Within MEAM (force field), Fe (Fm-3m) is found to have a bulk modulus B of 172 GPa. Measurements on Fe (α, Im-3m) find a bulk modulus of 170 GPa.

MgFePd (Imma) was studied in PET-OMat-S (machine-learned potential), where its bulk modulus B equals 102 GPa.

Cu (Fm-3m) was studied in DFT-PBEsol, where its bulk modulus B equals 166 GPa. In experiments on Cu (Fm-3m), the bulk modulus is 137 GPa (300 K).

Sc5Y2N7 (R-3m) was studied in PET-MAD-S 1.6 (machine-learned potential), where its bulk modulus B equals 174 GPa.